When monoclinic Sb3Se2 (C2/m, no. 12) (start: HSE06) is calculated with G₀W₀@HSE06, the minimum direct G0W0 band gap (HSE06 starting point) is 0.64 eV and the E_g^dir − E_g (HSE06+G0W0) is 0.14 eV.
We ran r²SCAN on TiW5Re4 (R-3m) and found that its bulk modulus B_0 is 326 GPa.